DFT results

Compound; Space group; System; Method; Isotropic ¹⁷O hyperfine coupling a [MHz]; Axial ¹⁷O hyperfine coupling b (A∥ = a + 2b) [MHz]; Quadrupole coupling eQVzz/h of ¹⁷O [MHz]; Net spin on the atom (in its Voronoi cell) [electrons]
α-quartz SiO2; P3_221, #154; interstitial silver, charge +2, spin 1/2, about C2 symmetry, nucleus: O with 2 Si at 1.69 Å and 1 Ag at 2.06 Å, 2.06 Å from the atom with the most spin, mean of 2 alike; DD-PBE0 on HSE06 geometries; -49.3; -22.0; 6.15; 0.120
monoclinic HfO2; P21/c; Ti on Hf's site next to interstitial H, charge 0, spin 1/2, about C1 symmetry, nucleus: O with 1 H at 0.99 Å, 1 Ti at 2.15 Å and 2 Hf at 2.18 to 2.25 Å, 2.15 Å from the atom with the most spin; DD-PBE0 on HSE06 geometries; 3.10; -0.87; -5.96; 0.006